First-principles data

r2SCAN predicts that Ba_K in potassium gold bromide (KAuBr₆) in P-1, no. 2 (1 out of 4) has a substitution energy E_sub of -2.51 eV.

BEEF-vdW gives Ni_Co in intermetallic La₅CoSn in P4/mmm, no. 123 (1 out of 4) (remark: doubtful: it includes the strain energy of another functional's geometry) a substitution energy E_sub of -0.37 eV.

PET-OMat-S+D3(BJ) (machine-learned potential) predicts that Fe_Ga (site 1 of 6) in InGa₆P₃As₄ in R3m, no. 160 (1 out of 18) has a substitution energy E_sub of 1.54 eV.

PET-OMat-S (machine-learned potential) predicts that Pt_Fe in intermetallic FeGa₅ in I4/mcm, no. 140 (1 out of 8) has a substitution energy E_sub of -1.43 eV.